Calculated properties

At the r²SCAN level, rutile stannic oxide ((100)-plane biaxial strain: -2.25%) shows a conduction-band effective mass of 0.23 mₑ. As measured, unstrained SnO2 (rutile, P42/mnm) has an electron mass of 0.24 m_e. According to GGA-PBEsol, thallium(I) nitrite (space group P3_121) ((0001) biaxial strain, ε_∥ = +2.4%, ε_⊥ = 0) has a conduction-band effective mass of 1.10 mₑ.